Relaxed structures from a DFT study of interstitial H in amorphous In-Ga-Sn oxide (In:Ga:Sn = 1:1:1)

They can include metastable forms and reference structures, such as a clean host or a free molecule. Learned potentials proposed many of the starting structures, and made any amorphous part.

A periodic cell (Ga19In19O95Sn19), relaxed in r2SCAN:
152
Lattice="12.5492 0 0 0 12.5492 0 0 0 12.5492" pbc="T T T"
In 9.404 0.017 0.133
O 0.094 6.876 0.247
In 0.501 4.769 0.292
O 2.654 10.668 0.318
Sn 4.108 5.17 0.394
O 12.453 9.665 0.443
In 6.374 10.533 0.459
O 3.39 3.344 0.679
O 11.49 0.101 0.764
Sn 3.516 8.822 0.832
O 9.347 1.982 0.937
O 6.203 2.2 0.894
O 4.814 12.507 0.896
O 2.112 1.029 1.135
O 4.002 6.956 1.118
Sn 9.299 8.634 1.21
Ga 7.072 3.773 1.282
O 11.084 4.665 1.293
O 7.653 12.053 1.307
Ga 3.085 12.09 1.396
O 8.939 6.76 1.523
Ga 11.657 10.975 1.502
Ga 0.277 8.127 1.561
O 9.894 10.54 1.607
In 0.178 1.241 1.92
O 5.608 4.819 1.857
O 4.968 9.755 1.873
O 0.843 3.475 1.956
O 1.89 8.765 2.242
Sn 6.086 0.781 2.311
In 2.798 2.669 2.527
O 11.237 8.19 2.532
O 8.442 4.015 2.553
Ga 9.228 2.119 2.759
O 8.013 9.316 2.767
O 0.246 11.374 2.864
Ga 8.929 5.722 2.957
O 11.191 2.246 3.148
Sn 11.873 4.226 3.114
Ga 8.376 11.237 3.079
O 3.105 11.508 3.16
O 9.464 0.217 3.323
O 4.412 1.496 3.32
O 7.386 1.939 3.316
O 0.383 6.041 3.347
O 3.15 4.501 3.513
O 6.523 11.778 3.529
Ga 4.912 4.988 3.553
O 1.423 1.457 3.729
Sn 1.588 10.207 3.802
In 4.996 10.497 3.918
O 10.42 5.327 4.187
O 7.889 6.583 4.209
O 5.177 6.608 4.337
Sn 11.591 7.241 4.316
Sn 8.036 8.537 4.628
In 3.154 0.491 4.747
O 0.362 8.819 4.716
O 3.324 9.455 4.709
O 5.861 4.048 4.846
In 10.622 0.806 4.896
O 9.429 2.656 4.955
O 0.187 3.868 4.966
In 1.843 5.24 4.989
O 8.651 10.447 4.965
O 6.078 9.069 5.105
Sn 7.324 2.749 5.151
Ga 0.852 2.223 5.33
O 10.059 8.007 5.368
O 1.543 11.423 5.501
O 2.631 7.069 5.561
Sn 4.384 7.926 5.606
In 6.641 5.868 5.818
O 4.538 11.933 5.846
O 10.938 11.561 5.935
O 7.221 1.07 6.069
O 2.485 1.974 6.055
Ga 9.86 4.148 6.067
O 0.18 6.522 6.083
Ga 1.27 8.08 6.143
O 12.195 1.202 6.207
O 7.998 4.394 6.324
O 7.704 7.731 6.633
Ga 0.168 11.986 6.726
O 2.713 4.669 6.805
Sn 9.182 11.036 6.838
O 5.094 6.552 7.084
O 10.404 5.635 7.192
In 3.136 10.812 7.189
O 7.179 11.154 7.233
Sn 5.893 0.235 7.31
O 4.36 9.104 7.265
Sn 9.664 7.62 7.374
O 1.514 9.278 7.461
In 6.412 9.278 7.561
O 4.869 1.984 7.718
O 9.838 3.137 7.69
O 1.766 12.358 7.839
In 2.886 2.866 7.855
Ga 3.707 5.746 8.038
O 9.368 9.463 8.015
Sn 12.483 5.98 8.079
O 11.621 7.836 8.053
O 0.121 4.056 8.259
O 12.042 11.015 8.311
O 9.599 12.217 8.387
O 1.906 6.538 8.515
O 4.686 11.631 8.5
Ga 0.053 9.309 8.551
O 7.127 1.129 8.754
In 9.081 4.773 8.826
In 9.179 1.627 8.886
O 4.155 4.181 8.974
Ga 5.648 3.023 9.09
O 9.043 6.849 9.16
O 7.127 4.213 9.383
O 11.28 1.285 9.518
O 1.55 2.149 9.458
O 6.579 8.932 9.566
Sn 1.876 0.182 9.784
Sn 12.192 3.001 9.846
Sn 11.029 11.872 9.834
O 4.018 6.915 9.873
O 2.466 10.653 9.958
O 12.546 6.244 10.238
O 10.279 3.877 10.287
O 12.546 9.008 10.357
Sn 2.104 6.789 10.517
In 4.476 11.115 10.503
Ga 6.975 0.717 10.578
O 5.675 2.017 10.64
Ga 5.396 7.891 10.556
In 8.326 8.248 10.636
O 0.343 11.944 10.861
O 3.412 0.402 11.007
O 8.707 1.172 10.95
Ga 6.837 5.008 11.064
O 6.786 6.826 11.148
O 6.345 11.674 11.191
Ga 11.722 7.553 11.31
O 10.011 11.116 11.268
Sn 1.218 10.17 11.511
O 5.214 4.448 11.561
O 4.83 9.282 11.721
O 12.288 3.147 11.805
O 10.073 8.017 11.812
O 2.198 8.354 11.766
O 2.301 5.336 11.855
In 4.408 1.863 12.214
O 8.005 4.349 12.322
In 9.996 3.589 12.362
O 7.852 9.208 12.464

A periodic cell (Ga19HIn19O95Sn19, charge +1), relaxed in r2SCAN:
153
Lattice="12.5492 0 0 0 12.5492 0 0 0 12.5492" pbc="T T T"
In 9.389 12.424 0.184
In 0.427 4.837 0.291
O 0.091 6.9 0.307
O 2.699 10.669 0.309
Sn 4.01 5.144 0.383
In 6.377 10.525 0.377
O 12.514 9.643 0.479
O 3.345 3.295 0.685
Sn 3.527 8.827 0.799
O 11.419 0.071 0.866
O 4.814 12.488 0.885
O 6.161 2.222 1.011
O 9.347 1.905 1.068
O 3.919 6.942 1.079
O 2.047 1.023 1.164
In 0.078 1.658 1.198
O 11.032 4.62 1.343
Sn 9.281 8.573 1.261
Ga 6.926 3.836 1.388
O 7.649 11.98 1.362
Ga 3.063 12.108 1.379
Ga 11.684 10.932 1.461
O 8.94 6.693 1.597
Ga 0.28 8.138 1.628
O 9.911 10.481 1.563
O 5.028 9.69 1.816
O 5.418 4.835 1.916
O 0.881 3.589 1.952
Sn 6.081 0.723 2.333
O 1.905 8.759 2.269
In 2.778 2.626 2.554
O 11.237 8.173 2.596
O 8.02 9.265 2.829
Ga 9.473 1.789 2.949
O 8.032 4.107 2.884
O 11.363 2.17 3.023
Ga 8.824 5.742 3.078
O 0.078 11.144 3.057
Ga 8.35 11.167 3.099
O 3.072 11.434 3.122
Sn 11.858 4.189 3.164
O 7.57 1.67 3.291
O 4.411 1.435 3.354
O 9.656 12.521 3.432
O 0.344 6.007 3.453
Ga 4.779 5.039 3.631
O 6.509 11.728 3.59
O 3.064 4.389 3.737
O 1.5 1.424 3.808
In 5.025 10.368 3.814
Sn 1.653 10.09 3.884
O 10.376 5.305 4.242
O 7.811 6.623 4.311
In 11.479 12.33 4.337
O 5.098 6.645 4.411
Sn 11.578 7.255 4.394
O 3.398 9.377 4.648
In 3.106 0.373 4.728
Sn 8.011 8.545 4.736
Sn 7.409 3.005 4.753
O 0.415 8.748 4.797
O 9.453 2.682 4.893
O 5.764 4.078 4.879
O 8.739 10.424 4.946
O 0.119 3.839 5.053
In 1.758 5.295 5.133
O 6.065 9.113 5.206
Ga 0.722 2.157 5.293
O 10.034 7.98 5.449
O 1.608 11.392 5.553
H 2.983 2.862 5.741
Sn 4.36 7.942 5.718
O 2.588 7.103 5.796
In 6.6 5.876 5.914
O 12.174 0.92 5.994
Ga 9.913 4.24 5.981
O 11.238 11.07 6.007
O 4.468 11.997 5.964
O 7.094 1.481 6.07
O 2.479 2.114 6.123
O 8.035 4.422 6.245
O 0.134 6.515 6.185
Ga 1.195 8.102 6.36
O 7.679 7.823 6.731
Sn 9.339 10.955 6.77
O 2.76 4.62 6.893
Ga 0.198 11.9 6.945
O 7.291 11.311 7.106
O 5.092 6.575 7.165
Sn 5.838 0.295 7.255
In 8.729 1.664 7.35
O 10.382 5.665 7.276
O 4.27 9.132 7.345
In 3.085 10.855 7.444
Sn 9.595 7.624 7.478
O 9.978 3.195 7.632
O 1.296 9.442 7.564
In 6.315 9.558 7.631
O 4.746 1.91 7.905
O 1.758 12.511 7.93
O 9.689 12.512 7.975
In 2.851 2.921 8.134
Ga 3.722 5.765 8.122
O 11.557 7.861 8.131
O 9.431 9.523 8.105
Sn 12.394 5.991 8.182
O 0.118 4.071 8.372
O 1.838 6.554 8.541
O 4.932 11.464 8.505
O 7.155 1.19 8.649
O 11.944 11.19 8.6
Ga 12.339 9.432 8.663
In 9.16 4.685 8.914
O 4.27 4.213 9.049
Ga 5.721 2.984 9.135
O 9.047 6.796 9.257
O 7.177 4.232 9.424
O 11.85 1.15 9.479
O 6.621 8.893 9.54
O 1.632 2.323 9.719
Sn 10.576 12.248 9.815
Sn 1.689 0.3 9.931
Sn 12.166 3.008 9.95
O 3.974 6.917 9.877
O 2.498 10.77 9.915
O 12.492 6.215 10.331
O 0.064 8.941 10.407
Ga 7.243 0.711 10.452
O 10.376 3.937 10.459
Sn 2.045 6.833 10.525
Ga 5.369 7.924 10.507
In 4.492 11.281 10.543
O 5.967 2.024 10.707
In 8.298 8.183 10.694
O 9.037 0.931 10.839
O 3.461 0.558 10.918
Ga 6.797 4.994 11.102
O 6.456 11.739 11.147
O 6.695 6.808 11.184
O 10.074 11.032 11.22
O 0.468 12.021 11.24
Ga 11.706 7.582 11.375
Sn 1.246 10.203 11.494
O 5.213 4.343 11.658
O 4.837 9.342 11.666
O 2.237 5.32 11.816
O 2.222 8.384 11.761
O 10.05 7.968 11.891
O 12.313 2.987 11.985
In 4.528 1.934 12.167
O 7.927 4.359 12.449
In 9.866 3.55 12.481
O 7.838 9.152 12.508

A periodic cell (Ga19HIn19O95Sn19, charge +1), relaxed in HSE06:
153
Lattice="12.5492 0 0 0 12.5492 0 0 0 12.5492" pbc="T T T"
In 9.406 12.455 0.19
In 0.428 4.85 0.299
O 0.099 6.911 0.317
O 2.695 10.676 0.3
Sn 4.009 5.136 0.376
In 6.4 10.524 0.356
O 12.534 9.659 0.478
O 3.365 3.289 0.689
Sn 3.525 8.837 0.755
O 11.43 0.083 0.885
O 4.804 12.52 0.896
O 6.167 2.229 1.028
O 3.958 6.963 0.973
O 9.365 1.923 1.08
O 2.033 1.024 1.173
In 0.077 1.679 1.205
O 11.051 4.629 1.34
Sn 9.278 8.582 1.256
Ga 6.91 3.849 1.407
O 7.66 11.979 1.351
Ga 3.057 12.114 1.377
Ga 11.689 10.938 1.454
O 8.972 6.717 1.632
Ga 0.292 8.156 1.627
O 9.927 10.466 1.561
O 5.033 9.691 1.76
O 5.392 4.839 1.916
O 0.886 3.608 1.951
O 1.926 8.763 2.248
Sn 6.077 0.732 2.339
In 2.775 2.629 2.55
O 11.27 8.173 2.613
O 8.039 9.279 2.838
O 8.01 4.124 2.895
Ga 9.49 1.798 2.967
O 11.367 2.213 3.004
Ga 8.822 5.747 3.096
O 0.078 11.109 3.064
Ga 8.339 11.178 3.092
O 3.082 11.423 3.113
Sn 11.866 4.202 3.168
O 4.411 1.435 3.346
O 7.572 1.663 3.302
O 9.662 12.518 3.431
O 0.344 5.999 3.491
Ga 4.767 5.013 3.638
O 6.49 11.717 3.56
In 5.045 10.314 3.747
O 1.537 1.419 3.801
O 3.055 4.376 3.753
Sn 1.675 10.078 3.874
O 10.381 5.31 4.24
O 7.812 6.645 4.317
O 5.089 6.623 4.407
Sn 11.59 7.262 4.4
In 11.442 12.209 4.361
O 3.422 9.356 4.605
In 3.122 0.364 4.711
Sn 8.021 8.556 4.738
Sn 7.41 2.993 4.764
O 0.444 8.737 4.791
O 9.447 2.704 4.875
O 5.769 4.061 4.867
O 0.137 3.816 5.039
O 8.74 10.431 4.962
In 1.752 5.286 5.15
O 6.068 9.089 5.156
Ga 0.706 2.123 5.261
O 10.043 7.971 5.45
O 1.629 11.359 5.546
H 2.943 2.841 5.73
Sn 4.365 7.937 5.696
O 2.597 7.099 5.801
O 12.179 0.856 5.94
In 6.588 5.876 5.886
Ga 9.884 4.254 5.982
O 11.223 11.026 6.047
O 4.452 12.042 5.996
O 7.101 1.488 6.1
O 2.451 2.101 6.129
O 8.015 4.435 6.211
O 0.139 6.523 6.209
Ga 1.207 8.101 6.362
O 7.686 7.845 6.723
Sn 9.317 10.935 6.794
O 2.746 4.616 6.9
Ga 0.203 11.875 6.946
O 5.088 6.572 7.14
O 7.272 11.29 7.108
Sn 5.833 0.293 7.275
O 10.37 5.668 7.279
O 4.291 9.149 7.297
In 8.709 1.653 7.4
In 3.099 10.86 7.417
Sn 9.593 7.614 7.474
O 9.918 3.208 7.629
O 1.291 9.436 7.57
In 6.321 9.538 7.639
O 4.761 1.917 7.928
O 1.755 12.471 7.931
O 9.666 12.493 7.982
In 2.868 2.917 8.117
Ga 3.717 5.77 8.108
O 11.545 7.861 8.146
O 9.425 9.503 8.109
Sn 12.4 6.015 8.202
O 0.06 4.105 8.426
O 4.918 11.462 8.509
O 1.843 6.544 8.556
O 11.93 11.195 8.601
O 7.145 1.142 8.665
Ga 12.331 9.437 8.664
In 9.177 4.687 8.944
O 4.261 4.221 9.037
Ga 5.705 3.005 9.164
O 9.04 6.788 9.25
O 7.191 4.22 9.445
O 11.776 1.184 9.469
O 6.631 8.872 9.538
O 1.612 2.292 9.655
Sn 10.571 12.252 9.813
Sn 1.726 0.29 9.919
O 3.974 6.925 9.869
O 2.501 10.779 9.928
Sn 12.161 3.001 9.973
O 12.517 6.27 10.337
O 0.03 8.995 10.419
Ga 7.228 0.707 10.47
O 10.371 3.932 10.496
Sn 2.061 6.825 10.531
Ga 5.371 7.919 10.509
In 4.486 11.28 10.536
O 5.961 2.027 10.719
In 8.299 8.152 10.7
O 9.013 0.913 10.848
O 3.473 0.562 10.913
Ga 6.799 4.991 11.114
O 6.698 6.802 11.176
O 10.101 11.071 11.243
O 6.429 11.741 11.158
O 0.487 12.044 11.211
Ga 11.723 7.619 11.392
Sn 1.242 10.225 11.485
O 5.207 4.355 11.649
O 4.832 9.35 11.641
O 2.208 8.398 11.73
O 2.237 5.329 11.831
O 10.051 7.969 11.896
O 12.358 3.004 11.983
In 4.538 1.919 12.185
In 9.85 3.585 12.515
O 7.916 4.375 12.474
O 7.841 9.139 12.502

A periodic cell (Ga19HIn19O95Sn19, charge +1), relaxed in r2SCAN:
153
Lattice="12.5492 0 0 0 12.5492 0 0 0 12.5492" pbc="T T T"
In 9.42 12.425 0.149
In 0.464 4.866 0.35
O 0.112 6.93 0.268
O 2.713 10.699 0.337
Sn 4.032 5.181 0.371
O 12.533 9.674 0.444
In 6.377 10.551 0.377
O 3.36 3.343 0.689
Sn 3.56 8.864 0.836
O 11.456 0.113 0.859
O 4.853 12.488 0.851
O 9.335 1.909 1.015
O 6.161 2.252 0.983
O 2.123 1.066 1.115
O 3.937 6.968 1.092
Sn 9.302 8.601 1.238
In 0.152 1.645 1.331
O 7.675 11.999 1.333
Ga 6.957 3.849 1.369
O 11.048 4.659 1.351
Ga 11.708 10.964 1.429
Ga 3.107 12.14 1.397
O 9.936 10.507 1.524
O 8.955 6.718 1.563
Ga 0.297 8.177 1.594
O 5.477 4.886 1.875
O 5.037 9.748 1.865
O 0.895 3.62 1.996
Sn 6.096 0.741 2.294
O 1.911 8.791 2.269
In 2.819 2.671 2.574
O 11.253 8.196 2.566
O 8.053 9.279 2.809
Ga 9.462 1.785 2.887
O 8.081 4.117 2.856
O 11.311 2.219 3.017
Ga 8.83 5.773 3.043
O 0.085 11.167 3.037
Ga 8.354 11.183 3.079
O 7.582 1.706 3.245
Sn 11.858 4.211 3.188
O 3.079 11.502 3.153
O 4.438 1.455 3.329
O 9.659 12.534 3.409
O 0.331 6.023 3.465
O 3.089 4.505 3.636
Ga 4.814 5.109 3.582
O 6.543 11.764 3.566
O 1.433 1.448 3.712
Sn 1.666 10.14 3.878
In 5.007 10.481 3.895
O 10.361 5.323 4.243
O 7.84 6.631 4.306
In 11.476 12.336 4.324
O 5.157 6.695 4.388
Sn 11.592 7.302 4.381
Sn 7.403 3.018 4.725
Sn 8.006 8.562 4.715
O 3.39 9.407 4.669
In 3.105 0.495 4.776
O 5.788 4.123 4.83
O 0.425 8.781 4.78
O 8.746 10.438 4.928
O 9.431 2.688 4.956
O 0.11 3.841 5.066
In 1.794 5.24 5.132
O 6.075 9.148 5.211
Ga 0.761 2.15 5.296
O 10.038 8.003 5.444
O 1.608 11.414 5.555
O 2.601 7.09 5.721
Sn 4.366 7.951 5.699
Ga 9.875 4.325 5.921
In 6.608 5.894 5.913
O 4.525 11.966 5.873
O 12.126 0.933 5.967
O 7.132 1.465 6.005
O 11.257 11.053 5.982
O 2.39 1.992 6.101
O 0.138 6.546 6.19
O 8.022 4.424 6.283
Ga 1.238 8.108 6.31
O 7.672 7.815 6.716
Sn 9.368 10.961 6.746
Ga 0.207 11.931 6.916
O 2.623 4.69 6.985
O 5.068 6.557 7.14
O 7.325 11.311 7.093
Sn 5.902 0.271 7.188
In 8.817 1.694 7.224
O 10.378 5.709 7.274
O 4.284 9.124 7.336
In 3.109 10.857 7.382
Sn 9.579 7.656 7.478
O 1.346 9.416 7.548
O 10.071 3.254 7.582
In 6.33 9.561 7.619
O 4.822 1.851 7.835
In 2.949 2.839 7.887
H 11.513 3.637 7.861
O 1.768 12.462 7.939
O 9.724 12.541 7.926
Ga 3.739 5.734 8.144
O 9.362 9.543 8.098
Sn 12.384 6.069 8.168
O 11.527 7.917 8.151
O 12.367 4.02 8.294
O 4.962 11.467 8.452
O 7.234 1.261 8.585
O 1.789 6.572 8.574
O 11.943 11.183 8.568
Ga 12.409 9.446 8.655
O 4.333 4.138 8.934
In 9.189 4.701 8.94
Ga 5.794 2.938 9.062
O 9.049 6.807 9.262
O 11.854 1.178 9.443
O 7.218 4.236 9.408
O 6.604 8.885 9.53
O 1.651 2.383 9.613
Sn 10.597 12.256 9.78
Sn 1.743 0.332 9.906
O 3.959 6.9 9.868
O 2.557 10.778 9.928
Sn 12.252 2.963 10.077
O 12.436 6.16 10.298
Ga 7.284 0.721 10.391
O 0.171 8.886 10.384
O 10.429 3.897 10.465
Sn 2.028 6.881 10.543
Ga 5.349 7.93 10.507
In 4.541 11.309 10.503
O 6.005 2.024 10.668
In 8.276 8.184 10.695
O 9.073 0.915 10.797
O 3.509 0.608 10.86
Ga 6.789 4.985 11.075
O 6.502 11.744 11.1
O 6.673 6.802 11.177
O 10.141 11.04 11.202
O 0.502 12.034 11.187
Ga 11.7 7.575 11.334
Sn 1.299 10.226 11.489
O 5.188 4.348 11.609
O 4.859 9.357 11.678
O 2.236 5.353 11.813
O 2.272 8.408 11.789
O 10.058 7.995 11.86
In 4.54 2.002 12.121
O 12.381 2.991 12.065
O 7.941 4.372 12.418
In 9.89 3.581 12.497
O 7.844 9.175 12.498

A periodic cell (Ga19HIn19O95Sn19, charge +1), relaxed in HSE06:
153
Lattice="12.5492 0 0 0 12.5492 0 0 0 12.5492" pbc="T T T"
In 9.434 12.461 0.165
In 0.451 4.877 0.347
O 0.111 6.941 0.277
O 2.699 10.704 0.328
Sn 4.03 5.168 0.366
In 6.391 10.55 0.364
O 12.544 9.692 0.451
O 3.383 3.329 0.691
Sn 3.55 8.873 0.788
O 11.465 0.115 0.876
O 4.839 12.524 0.868
O 9.359 1.931 1.041
O 6.174 2.257 0.999
O 3.973 6.989 0.975
O 2.102 1.061 1.122
Sn 9.289 8.61 1.231
In 0.145 1.664 1.323
O 7.681 11.999 1.324
Ga 6.943 3.862 1.383
O 11.063 4.659 1.35
Ga 11.705 10.965 1.439
Ga 3.097 12.143 1.398
O 9.942 10.492 1.534
O 8.988 6.739 1.594
Ga 0.306 8.191 1.595
O 5.029 9.753 1.812
O 5.45 4.886 1.877
O 0.899 3.636 1.984
O 1.93 8.795 2.249
Sn 6.094 0.753 2.305
In 2.814 2.672 2.565
O 11.285 8.196 2.585
O 8.06 9.291 2.813
Ga 9.48 1.808 2.923
O 8.056 4.136 2.862
O 11.333 2.245 2.998
Ga 8.833 5.774 3.058
O 0.083 11.141 3.051
Ga 8.349 11.193 3.069
O 3.086 11.493 3.149
Sn 11.872 4.216 3.19
O 4.438 1.463 3.325
O 7.581 1.701 3.265
O 9.664 12.537 3.408
O 0.336 6.015 3.498
O 6.527 11.754 3.539
O 3.085 4.489 3.648
Ga 4.81 5.074 3.594
O 1.478 1.452 3.713
In 5.019 10.438 3.834
Sn 1.683 10.131 3.871
O 10.374 5.329 4.24
O 7.842 6.65 4.306
In 11.446 12.252 4.342
O 5.148 6.667 4.388
Sn 11.606 7.306 4.385
O 3.411 9.39 4.631
Sn 7.415 3.006 4.744
Sn 8.012 8.57 4.711
In 3.125 0.5 4.766
O 5.8 4.103 4.828
O 0.451 8.771 4.776
O 9.439 2.724 4.898
O 8.746 10.439 4.937
O 0.135 3.823 5.053
In 1.794 5.239 5.136
O 6.076 9.125 5.16
Ga 0.766 2.127 5.279
O 10.048 7.99 5.441
O 1.628 11.381 5.555
O 2.61 7.088 5.73
Sn 4.373 7.943 5.677
O 12.143 0.886 5.921
Ga 9.862 4.33 5.915
In 6.605 5.894 5.889
O 4.525 11.997 5.888
O 11.237 11.031 6.012
O 7.163 1.478 6.054
O 2.373 1.95 6.124
O 0.147 6.551 6.211
O 8.016 4.438 6.25
Ga 1.247 8.107 6.314
O 7.679 7.83 6.704
Sn 9.345 10.946 6.76
Ga 0.213 11.918 6.916
O 2.634 4.678 6.968
O 5.07 6.554 7.12
O 7.3 11.289 7.086
Sn 5.897 0.267 7.207
In 8.793 1.688 7.327
O 10.381 5.708 7.28
O 4.305 9.139 7.289
In 3.125 10.862 7.332
Sn 9.582 7.647 7.468
O 10.026 3.263 7.579
O 1.35 9.404 7.559
In 6.338 9.537 7.62
O 4.834 1.861 7.845
In 2.954 2.837 7.87
H 11.521 3.675 7.887
O 1.772 12.418 7.942
O 9.683 12.508 7.947
Ga 3.736 5.733 8.126
O 9.356 9.525 8.089
Sn 12.389 6.095 8.185
O 11.522 7.923 8.153
O 12.339 4.055 8.347
O 4.939 11.468 8.451
O 7.208 1.206 8.618
O 1.801 6.542 8.589
Ga 12.402 9.458 8.649
O 11.93 11.193 8.562
O 4.314 4.14 8.929
In 9.203 4.708 8.963
Ga 5.768 2.95 9.092
O 9.045 6.805 9.247
O 11.727 1.227 9.392
O 7.232 4.216 9.422
O 6.61 8.871 9.527
O 1.615 2.334 9.567
Sn 10.591 12.251 9.785
Sn 1.797 0.31 9.893
O 3.963 6.903 9.862
O 2.553 10.788 9.956
Sn 12.236 2.935 10.087
O 12.46 6.225 10.3
Ga 7.262 0.714 10.424
O 0.113 8.961 10.396
O 10.43 3.908 10.496
Sn 2.049 6.862 10.548
Ga 5.355 7.922 10.508
In 4.536 11.292 10.491
O 5.997 2.031 10.687
In 8.277 8.162 10.695
O 9.043 0.898 10.818
O 3.531 0.604 10.859
Ga 6.791 4.98 11.081
O 6.469 11.741 11.118
O 0.505 12.069 11.143
O 6.685 6.795 11.159
O 10.16 11.077 11.232
Ga 11.714 7.62 11.35
Sn 1.276 10.254 11.484
O 5.186 4.363 11.605
O 4.85 9.36 11.654
O 2.232 5.354 11.831
O 2.243 8.421 11.751
O 10.054 8 11.863
In 4.552 1.974 12.148
O 12.414 3.002 12.053
O 7.931 4.385 12.437
In 9.873 3.609 12.523
O 7.837 9.162 12.491

A periodic cell (Ga19HIn19O95Sn19, charge +1), relaxed in r2SCAN:
153
Lattice="12.5492 0 0 0 12.5492 0 0 0 12.5492" pbc="T T T"
In 9.793 3.681 0.034
O 7.82 9.168 0.05
O 7.836 4.419 0.056
In 9.324 12.218 0.059
In 0.347 4.828 0.371
O 0.041 6.913 0.381
O 2.73 10.608 0.401
Sn 3.907 5.07 0.534
O 12.525 9.695 0.547
In 6.317 10.495 0.492
O 11.316 0.055 0.831
O 9.293 1.849 0.833
O 3.3 3.186 0.774
Sn 3.528 8.764 0.926
O 4.797 12.47 0.938
O 1.875 0.888 1.076
O 6.167 2.191 1.087
O 3.892 6.873 1.244
Sn 9.278 8.517 1.32
O 7.649 11.952 1.382
Ga 3.042 12.082 1.416
Ga 6.864 3.82 1.49
O 10.986 4.605 1.473
O 9.881 10.442 1.53
Ga 11.639 10.958 1.559
O 8.883 6.649 1.687
Ga 0.264 8.165 1.675
O 4.991 9.674 1.957
O 0.919 3.8 2.111
O 5.33 4.728 2.079
Sn 6.038 0.702 2.391
O 1.888 8.748 2.358
In 2.431 2.416 2.484
Ga 9.497 1.553 2.601
O 11.203 8.19 2.63
O 8.027 9.207 2.863
O 8.012 4.076 2.99
Ga 8.397 11.127 3.087
O 0.061 11.2 3.091
Ga 8.79 5.733 3.182
O 3.044 11.484 3.179
O 4.295 1.447 3.324
O 7.688 1.586 3.268
Sn 11.831 4.12 3.26
O 11.041 2.235 3.356
O 9.761 12.432 3.354
O 0.299 6.02 3.574
O 6.52 11.727 3.608
Ga 4.89 4.925 3.825
O 1.24 1.346 3.904
Sn 1.612 10.146 3.914
In 4.967 10.463 3.956
O 3.175 4.115 4.11
In 11.673 0.187 4.248
O 10.329 5.335 4.347
Sn 11.57 7.312 4.441
O 5.1 6.552 4.538
O 7.818 6.574 4.485
Sn 7.518 2.879 4.73
In 3.061 0.47 4.825
Sn 7.973 8.544 4.783
O 0.376 8.807 4.84
O 3.341 9.453 4.813
H 3.308 3.483 4.863
O 8.696 10.429 4.919
O 0.108 3.86 5.141
O 5.986 4.063 5.064
O 6.024 9.079 5.196
In 1.653 5.33 5.266
Ga 0.823 2.236 5.517
O 9.364 2.9 5.544
O 10.018 7.996 5.502
O 1.589 11.437 5.539
O 2.558 7.14 5.757
Sn 4.355 7.922 5.766
O 11.249 11.265 5.859
O 4.535 11.982 5.894
O 2.568 2.151 6.045
O 7.147 1.463 6.089
Ga 9.846 4.606 6.106
In 6.638 5.894 6.148
O 12.192 1.06 6.194
O 0.114 6.593 6.28
Ga 1.193 8.155 6.378
Sn 9.384 11.1 6.643
O 7.693 7.959 6.815
O 8.146 4.759 6.935
Ga 0.203 11.942 6.89
O 2.689 4.701 6.975
O 7.323 11.339 7.104
Sn 5.878 0.309 7.256
O 5.048 6.572 7.263
In 3.147 10.798 7.277
O 4.325 9.101 7.398
In 8.761 1.88 7.453
O 10.475 5.752 7.451
Sn 9.644 7.784 7.547
O 1.319 9.484 7.58
In 6.357 9.599 7.689
O 9.733 0.105 7.875
O 4.769 1.896 7.92
O 1.868 12.369 7.856
In 2.829 2.873 8.012
O 9.538 9.721 8.04
Ga 3.683 5.749 8.225
O 11.586 7.971 8.22
O 10.088 3.152 8.325
Sn 12.43 6.081 8.293
O 0.181 4.163 8.533
O 4.949 11.46 8.483
O 1.872 6.635 8.627
O 11.995 11.321 8.604
O 7.155 1.214 8.659
Ga 12.39 9.544 8.718
In 8.973 4.882 9.009
O 4.177 4.158 9.102
Ga 5.657 2.993 9.192
O 9.021 6.999 9.291
O 1.538 2.115 9.48
O 7.055 4.265 9.573
O 6.564 8.973 9.637
Sn 10.422 12.197 9.711
Sn 1.939 0.21 9.808
Sn 11.653 3.088 9.77
O 3.995 6.854 10.006
O 2.55 10.681 9.983
O 11.58 1.179 10.226
Ga 7.144 0.667 10.441
O 12.522 6.338 10.399
O 0.044 9.067 10.48
In 4.561 11.147 10.525
Sn 2.061 6.79 10.629
Ga 5.375 7.9 10.587
O 10.231 4.319 10.663
O 8.924 0.743 10.786
O 5.949 2.026 10.757
In 8.291 8.295 10.773
O 3.578 0.476 10.944
O 10.058 10.876 11.08
Ga 6.713 5.011 11.239
O 6.729 6.827 11.236
O 6.444 11.684 11.211
O 0.711 12.073 11.255
Ga 11.712 7.669 11.441
Sn 1.315 10.177 11.581
O 12.296 3.132 11.821
O 5.151 4.331 11.815
O 4.831 9.276 11.787
O 2.198 5.297 11.942
O 2.212 8.333 11.875
O 10.036 7.952 11.976
In 4.543 1.899 12.228
In 0.16 1.184 12.417
